{"compound": "2H-WTe2", "space_group": "P63/mmc", "method": "r²SCAN", "Fröhlich coupling constant αh": 0.049, "Fröhlich coupling constant αe": 0.046}